La5Ta2O12 (C2/m) by hybrid DFT (HSE06) -> computed bandgap 1.67 eV
Nd2ThPt2 (Pnnm) by DFT (r2SCAN) -> theoretical density 11.07 g/cc, decomposition energy (negative if stable) 69 meV per atom, D(E_F) 0.96 per eV per atom
Mg₂NiIr₂Ga (Cmcm, #63) by DFT (r2SCAN) -> shear modulus μ 64 GPa, modulus of elasticity in tension 170 GPa
GaAs₃O₉ (P2₁/c, #14) by derived from HSE06, and from the study of self-trapping (r2SCAN, with the carrier's self-interaction removed), with any spin-orbit correction -> computed conduction band minimum relative to the small hole polaron level, with any spin-orbit correction to E_g 2.33 eV
ZB indium phosphide by r2SCAN+rVV10 -> theoretical density 4.75 g/cc, decomposition energy (negative if stable) -250 meV per atom, E_coh 3.45 eV/atom; vs experimental value: density = 4.79 g/cm³ (300 K), cohesive energy = 3.48 eV per atom
Ag2Zn11Al3 (P-6m2) by r2SCAN+rVV10 -> atomic volume 14.7 A^3/atom
Pm₃₁AsN₃₀ (R3̄, #148) by DFT (r2SCAN) -> ΔH_f -1.66 eV/atom
Pd₄Ga₃Sn (P2₁, #4) by DFT (r2SCAN) -> theoretical density 9.92 g/cc, E_coh 4.09 eV/atom, D(E_F) 0.197 per eV per atom
lanthanum stannate (La₂Sn₂O₇) (Fd3̄m, #227) by hybrid DFT (HSE06) -> magnetic moment 0.00 μB per atom
Tl₂CuTaTe₄ (201) (C2/c, #15) by r2SCAN+rVV10 -> surface energy 0.24 J/m^2
vanadium(III) sulfide (V₂S₃) (P2₁/m, #11) by DFT (r2SCAN) -> atomic volume 17.2 A^3/atom
Pb₇NiAl₁₆Se₁₆S₁₆ (P2, #3) by HSEsol -> computed bandgap 1.99 eV
NdBiO3 (P4/nmm) by r2SCAN+U -> ΔH_f -2.54 eV/atom
ScRu₄P₂ (P4₂/mnm, #136) by DFT (r2SCAN) -> theoretical density 8.44 g/cc, E_coh 5.83 eV/atom, D(E_F) 0.662 per eV per atom
Li₂V₇Si₄S₁₆ (Pm, #6) by r2SCAN+rVV10 -> shear modulus μ 40 GPa, modulus of elasticity in tension 100 GPa
Rb2Ba4Nb11O22 (I4/mmm) by DFT (r2SCAN) -> shear modulus μ 75 GPa, modulus of elasticity in tension 190 GPa
Cu₁₁Hg₆BeAlSn₅Te₂₄ (P1, #1) by hybrid DFT (HSE06) -> theoretical density 6.41 g/cc, decomposition energy (negative if stable) 17 meV per atom
CoSc2HfO6 (Ibca), neutral O vacancy by r2SCAN+U -> net moment change per monovacancy (ΔM_vac) 0.00 μB
Mn₃Al₂Si₄ (C2, #5) by DFT (r2SCAN) -> shear modulus μ 129 GPa, modulus of elasticity in tension 313 GPa
BaMg₂GaAlN₄ (I4̄, #82) by DFT (r2SCAN) -> ΔH_f -1.03 eV/atom
SrPmCdF7 (P-1), (01-10) surface by r2SCAN+rVV10 -> surface energy 0.79 J/m^2
chromium(III) oxychloride (CrOCl) (Pmmn, #59) by r2SCAN+U+rVV10 -> theoretical density 3.62 g/cc, decomposition energy (negative if stable) 24 meV per atom; vs experimental value: density = 3.5 g/cm³
SnO(SeO₄) (C2/c, #15) by r2SCAN+rVV10 -> theoretical density 4.70 g/cc, decomposition energy (negative if stable) 78 meV per atom, E_coh 4.03 eV/atom
Na₂(BH₄)Cl (I4₁/a, #88) by r2SCAN+rVV10 -> atomic volume 11.8 A^3/atom
RuSiAsP (Pmc2₁, #26) by DFT (PBEsol) -> shear modulus μ 95 GPa, modulus of elasticity in tension 236 GPa
CuNiP₂O₇ (C2, #5) by r2SCAN+U -> ΔH_f -2.00 eV/atom
ZrTi3O8 (Pca21) by hybrid DFT (HSE06) -> computed bandgap 4.31 eV
beryllium bicarbonate (Be(HCO₃)₂) (C2/c, #15), (100) slab by band alignment in G0W0 (on r2SCAN's bands) -> G0W0 ionization potential of the most stable surface 10.44 eV, G0W0 electron affinity of the most stable surface 0.32 eV
orthorhombic calcium zirconate (001) by DFT (r2SCAN) -> surface energy 1.30 J/m^2
Ni₃Pt₂Te (001) (P4/nmm, #129), slab: large by DFT (r2SCAN) -> meta-GGA (r2SCAN) adsorption energy for *H 0.06 eV, ΔE_CO* (r2SCAN) -0.05 eV, difference in adsorption energy (H minus CO) at the r2SCAN level 0.12 eV
Ge2SiO6 (C2/m), (100) surface, against: GaAs by band alignment (HSE06, as a correction to r2SCAN+rVV10) -> HSE06 conduction band offset relative to GaAs for the most stable surface -0.52 eV, VBO for holes coming from GaAs (HSE06, most stable face) 4.45 eV, lowest carrier injection barrier from GaAs calculated with the HSE06 hybrid functional -0.52 eV
Mn3Si2O(PO4)6 (R-3c) by r2SCAN+U -> theoretical density 2.95 g/cc, decomposition energy (negative if stable) 13 meV per atom